Calculations on SnGeC4 (P-3m1) with DFT (r2SCAN) yield an atomic volume of 11 Å³ per atom.